First-principles data

compound, symmetry, method, remark, ΔEf [eV atom⁻¹]
Ru3RhSn8, P422, TM, -, -0.39
Sn2Ge3Se2Te3, R3m, r²SCAN, -, -0.16
ZrTiOSe, P-6m2, WC, doubtful: it includes the strain energy of another functional's geometry, -1.77
NaLiMgS2, I-4m2, r²SCAN, -, -1.43